Calculated properties

## non-crystalline In-Ga oxide of metal composition In:Ga = 3:1, In atom (bonded to 4 O and 1 H; to 5 O without the defect; 1.91 Å from the defect) at an O vacancy holding one H (charge +1; as H on metal; the missing O was bonded to 3 In and 1 Ga; nearest metals In at 2.0 Å, In at 2.1 Å, Ga at 2.1 Å, In at 2.7 Å and Ga at 3.7 Å)
r²SCAN results
remark: not checked against measurements; a learned potential made the glass; without the cell's charged background, about 0.2 eV higher per unit of positive charge; with the core hole its sign may differ
initial-state chemical shift of the In 1s binding energy from its mean in the defect-free film: 0.29 eV
initial-state In 1s core-level shift (CLS) from the same atom's binding energy in the pristine structure: 0.33 eV